First-principles data

Formula & System & Method & Remark & Distance between Ru and the closest atom [Å] \\
\hline
ruthenium interstitial in amorphous La$_2$O$_3$ & charge 0, mean over cells' lowest sites & r2SCAN & this method missed its lab check; a learned potential made the glass & 2.01 \\
an extra Ru atom in amorphous SiOCN with 11% H & charge +1, mean over cells' lowest sites & r2SCAN & this method missed its lab check; the glass is a bond-switching model & 2.07 \\